Computed values

[r2SCAN on r2SCAN+rVV10 geometries] bare monoclinic HfO2(001), C atom (bonded to 2 F and C, and to O of the surface) of intact adsorbed hexafluorobutadiene, coverage 0.95 per nm² (remark: the surface is metastable, as it has a lower form; at best metastable, as a reacted form is lower; a bond of the surface opens): ground-state QTAIM charge of C = 1.72 e
[r2SCAN on r2SCAN+rVV10 geometries] α-cristobalite SiO2(101) surface with 2.4 OSi(CH3)3 and 2.4 OH groups per nm², C atom (in a molecule with no bond to the surface; bonded to 3 H and C; one of 6 alike) of intact adsorbed Mo(NtBu)2(NMe2)2, surface coverage 0.61 nm⁻² (remark: one of several forms of this termination): ground-state QTAIM charge of C = 0.11 e, Bader charge on C in the core-hole state, including the charge of the hole = -1.07 e, gain in QTAIM electron population of the adsorbate due to the core hole (exaggerates the charge transfer) = 0.04, range (max − min) of C 1s shifts over like atoms in the initial-state approximation = 0.25 eV